According to transition-state theory on optB88-vdW//r2SCAN+rVV10, the reaction Mo(MeCp)(CO)2(NO) → O* + C8H7MoNO2* (Mo(MeCp)(CO)2(NO) = dicarbonyl(methylcyclopentadienyl)(nitrosyl)molybdenum) at a full inhibitor layer of aniline (bound by aniline → C6H6N* + ½ H2; 2.7 per nm²), less one molecule per cell, on bare tungsten(110) (1.48 nm² slab cell, gas phase at 10 Pa) (remark: not checked against measurements; an upper limit; with estimated vibrations) has a log10 of the site-normalized net reaction rate in s⁻¹ at 150 °C, with competing channels neglected of 4.2, a log10 of the site-normalized net reaction rate in s⁻¹ at 250 °C, with competing channels neglected of 4.2 and a log10 of the site-normalized net reaction rate in s⁻¹ at 350 °C, with competing channels neglected of 4.1.
At the transition-state theory on rev-vdW-DF2//r2SCAN+rVV10 level, the reaction [C6H5N]H* + Mn(iPr-amd)2 → [C6H5N]Mn(iPr-amd)* + HiPr-amd (Mn(iPr-amd)2 = bis(N,N'-diisopropylacetamidinato)manganese) at a full inhibitor layer of aniline (bound by aniline → C6H6N* + ½ H2; 4.5 per nm²) on bare TiN(100) (1.78 nm² cell, gas at 10 Pa) (remark: not checked against measurements; a structure isn't fully relaxed; from a constrained structure, not a true saddle; the final products' energy is unknown; with estimated vibrations) shows a log10 of the site-normalized net reaction rate in s⁻¹ at 150 °C, with competing channels neglected of -63.3, a log10 of the site-normalized net reaction rate in s⁻¹ at 250 °C, with competing channels neglected of -52.2 and a log10 of the site-normalized net reaction rate in s⁻¹ at 350 °C, with competing channels neglected of -44.5.
At the transition-state theory on r2SCAN+rVV10 level, the reaction O-H* + MoCl5 → O-MoCl4* + HCl at a full inhibitor layer of (dimethylamino)trimethylsilane (bound by SiMe3(NMe2) + H* → SiC3H9* + C2H7N; 3.3 per nm²), less one molecule per cell, on Si0.5Ge0.5(100):OH,H with OH on Si and H on Ge in each dimer, alternating sides along the row (1.22 nm² slab cell, gas phase at 10 Pa) (remark: not checked against measurements; an electron may have moved between the precursor and the surface; one random arrangement of the alloy; with estimated vibrations) shows a log10 of the site-normalized net reaction rate in s⁻¹ at 250 °C, with competing channels neglected of 1.0, a log10 of the site-normalized net reaction rate in s⁻¹ at 400 °C, with competing channels neglected of 0.5 and a log10 of the site-normalized net reaction rate in s⁻¹ at 550 °C, with competing channels neglected of 0.3.
At the transition-state theory on optB88-vdW//r2SCAN+rVV10 level, the reaction O-[C3H9Si]* + Ta(NtBu)(NMe2)3 → O-Ta(NtBu)(NMe2)2* + [C3H9Si]NMe2 (Ta(NtBu)(NMe2)3 = (tert-butylimido)tris(dimethylamido)tantalum) at a full inhibitor layer of (dimethylamino)trimethylsilane (bound by SiMe3(NMe2) + H* → SiC3H9* + C2H7N; 2.8 per nm²), less one molecule per cell, on amorphous SiO2 with 4.1 OH per nm² (1.45 nm² cell, gas at 10 Pa) (remark: not checked against measurements; from a constrained structure, not a true saddle; one patch of a glass that a learned potential made; the slab has a lower form; the true top may be higher; with estimated vibrations) shows a log10 of the site-normalized net reaction rate in s⁻¹ at 150 °C, with competing channels neglected of -14.0, a log10 of the site-normalized net reaction rate in s⁻¹ at 250 °C, with competing channels neglected of -12.1 and a log10 of the site-normalized net reaction rate in s⁻¹ at 350 °C, with competing channels neglected of -10.7.
At the transition-state theory on ωB97M-V//r2SCAN+rVV10 level, the reaction O-H* + HfCp(OMe)3 → O-Hf(OMe)3* + CpH (HfCp(OMe)3 = (cyclopentadienyl)trimethoxohafnium) at a full inhibitor layer of butanethiol (bound by BuSH + OH* → C4H9S* + H2O; 3.3 per nm²) on a-HfO2 with an OH site density of 6.7 sites/nm² (1.19 nm² slab cell, gas phase at 10 Pa) (remark: not checked against measurements; one patch of a glass that a learned potential made; with estimated vibrations) shows a log10 of the site-normalized net reaction rate in s⁻¹ at 150 °C, with competing channels neglected of -17.4, a log10 of the site-normalized net reaction rate in s⁻¹ at 250 °C, with competing channels neglected of -15.5 and a log10 of the site-normalized net reaction rate in s⁻¹ at 350 °C, with competing channels neglected of -14.1.
According to transition-state theory on rev-vdW-DF2//r2SCAN+rVV10, the reaction Si(OH)(OtBu)3 → Si(OtBu)3* + OH* (Si(OH)(OtBu)3 = tris(tert-butoxy)(hydroxy)silane) on bare copper(111) (1.48 nm² slab cell, gas phase at 10 Pa) (remark: this method missed its lab check on sticking probabilities; the product can fall back, so it assumes a further step that takes 1 s; with estimated vibrations) has a log10 of the site-normalized net reaction rate in s⁻¹ at 150 °C, with competing channels neglected of -16.9, a log10 of the site-normalized net reaction rate in s⁻¹ at 250 °C, with competing channels neglected of -16.7, a log10 of the site-normalized net reaction rate in s⁻¹ at 350 °C, with competing channels neglected of -16.5 and a log10 of the site-normalized net reaction rate in s⁻¹ at 450 °C, with competing channels neglected of -16.4.
According to transition-state theory on rev-vdW-DF2//r2SCAN+rVV10, the reaction C5H13O2Si* → C3H7* + C2H6O2Si* at a full inhibitor layer of trimethoxy(propyl)silane (bound by Si(nPr)(OMe)3 → SiC5H13O2* + CH2O* + ½ H2; 2.0 per nm²) on bare molybdenum(110) (simulation cell cross-section 1.54 nm²) (remark: r2SCAN+rVV10 missed its lab check on layers' densities and losses; a higher saddle may lie on the way; other bonds change too; the product can fall back, so it assumes a further step that takes 1 s; the products may lie far above their lowest places; with estimated vibrations) has a log10 of the site-normalized net reaction rate in s⁻¹ at 150 °C, with competing channels neglected of -3.0 and a log10 of the site-normalized net reaction rate in s⁻¹ at 250 °C, with competing channels neglected of -2.5.
According to transition-state theory on r2SCAN+rVV10, the reaction MoF6 → MoF5* + F* at a full inhibitor layer of ethanol (bound by EtOH + OH* → C2H5O* + H2O; 5.4 per nm²), less one molecule per cell, on a-Al2O3 with an OH site density of 7.2 sites/nm² (1.11 nm² slab cell, gas phase at 10 Pa) (remark: not checked against measurements; one patch of a glass that a learned potential made; other bonds change too; the inhibitors move aside, over an unknown barrier; the product can fall back, so it assumes a further step that takes 1 s; the slab has a lower form; with estimated vibrations) has a log10 of the site-normalized net reaction rate in s⁻¹ at 250 °C, with competing channels neglected of -5.5.
At the transition-state theory on HSE06-D3(BJ)//r2SCAN+rVV10 level, the reaction C4H7O2* + H2O → nPrCOOH + OH* at a full inhibitor layer of butanoic acid (bound by nPrCOOH + NH2* → C4H7O2* + NH3; 4.3 per nm²) on amorphous Si3N4 surface with 4.3 NH2 nm⁻² and 4.3 NH nm⁻² (1.16 nm² slab cell, gas phase at 10 Pa) (remark: r2SCAN+rVV10 missed its lab check on layers' densities and losses; a higher saddle may lie on the way; a lower path may exist; an unconfirmed saddle; its edge-sharing tetrahedra may be unusually reactive; one patch of a glass that a learned potential made; the loss may only thin the layer; the slab has a lower form; with estimated vibrations) shows a log10 of the site-normalized net reaction rate in s⁻¹ at 150 °C, with competing channels neglected of -1.9, a log10 of the site-normalized net reaction rate in s⁻¹ at 250 °C, with competing channels neglected of -0.9, a log10 of the site-normalized net reaction rate in s⁻¹ at 350 °C, with competing channels neglected of -0.3 and a log10 of the site-normalized net reaction rate in s⁻¹ at 450 °C, with competing channels neglected of 0.3.
According to transition-state theory on HSE06-D3(BJ)//r2SCAN+rVV10, the reaction Ru(tmm)(CO)3 → Ru(tmm)(CO)2* + CO (Ru(tmm)(CO)3 = tricarbonyl(trimethylenemethane)ruthenium) at a full inhibitor layer of 3-hexyne (bound by hexyne + H* → C6H11*; 2.7 per nm²) on Mo native oxide, modeled as a-MoO3 with 4.1 OH/nm² (1.46 nm² slab cell, gas phase at 10 Pa) (remark: not checked against measurements; an unconfirmed saddle; one patch of a glass that a learned potential made; with estimated vibrations) has a log10 of the site-normalized net reaction rate in s⁻¹ at 350 °C, with competing channels neglected of -12.8.
At the transition-state theory on r2SCAN+rVV10 level, the reaction HfCl4 → HfCl3* + Cl* at a full inhibitor layer of butylphosphonic acid (bound by BuPO3H2 → PC4H10O3* + ½ H2; 5.7 per nm²), less one molecule per cell, on bare ruthenium(0001) (1.57 nm² slab cell, gas phase at 10 Pa) (remark: not checked against measurements; from a constrained structure, not a true saddle; the inhibitors move aside, over an unknown barrier; the reference layer relaxed to a lower form; the top may be a constrained point on the way into the layer; with estimated vibrations) shows a log10 of the site-normalized net reaction rate in s⁻¹ at 250 °C, with competing channels neglected of -9.9 and a log10 of the site-normalized net reaction rate in s⁻¹ at 350 °C, with competing channels neglected of -8.4.
According to transition-state theory on optB88-vdW//r2SCAN+rVV10, the reaction [C4H9O3P]H* + MoCl5 → [C4H9O3P]MoCl4* + HCl at a full inhibitor layer of butylphosphonic acid (bound by BuPO3H2 → PC4H10O3* + ½ H2; 4.8 per nm²) on bare platinum(111) (1.67 nm² slab cell, gas phase at 10 Pa) (remark: not checked against measurements; a chelated product may be lower; from a constrained structure, not a true saddle; the products lie above the transition state; with estimated vibrations) has a log10 of the site-normalized net reaction rate in s⁻¹ at 250 °C, with competing channels neglected of -1.2, a log10 of the site-normalized net reaction rate in s⁻¹ at 400 °C, with competing channels neglected of -0.7 and a log10 of the site-normalized net reaction rate in s⁻¹ at 550 °C, with competing channels neglected of -0.3.
According to transition-state theory on r2SCAN+rVV10, the reaction O-H* + Ru(EtCp)2 → O-Ru(EtCp)* + EtCpH (Ru(EtCp)2 = bis(ethylcyclopentadienyl)ruthenium) at a full inhibitor layer of aniline (bound by aniline + OH* → C6H6N* + H2O; 4.3 per nm²) on a-InGaZnO4 with an OH site density of 6.9 sites/nm² (1.16 nm² slab cell, gas phase at 10 Pa) (remark: not checked against measurements; a higher saddle may lie on the way; one patch of a glass that a learned potential made; the slab has a lower form; with estimated vibrations) has a log10 of the site-normalized net reaction rate in s⁻¹ at 150 °C, with competing channels neglected of -39.6, a log10 of the site-normalized net reaction rate in s⁻¹ at 250 °C, with competing channels neglected of -32.3 and a log10 of the site-normalized net reaction rate in s⁻¹ at 350 °C, with competing channels neglected of -27.4.
According to transition-state theory on rev-vdW-DF2//r2SCAN+rVV10, the reaction PH2(tBu) → PH(tBu)* + H* (PH2(tBu) = (tert-butyl)phosphine) on unpassivated, adsorbate-free p(2x2) Ge(100) with asymmetric surface dimers (1.28 nm² slab cell, gas phase at 10 Pa) (remark: this method missed its lab check on sticking probabilities; a lower path may exist; the product can fall back, so it assumes a further step that takes 1 s) has a log10 of the site-normalized net reaction rate in s⁻¹ at 150 °C, with competing channels neglected of 1.4, a log10 of the site-normalized net reaction rate in s⁻¹ at 250 °C, with competing channels neglected of -0.6, a log10 of the site-normalized net reaction rate in s⁻¹ at 350 °C, with competing channels neglected of -2.6 and a log10 of the site-normalized net reaction rate in s⁻¹ at 450 °C, with competing channels neglected of -4.1.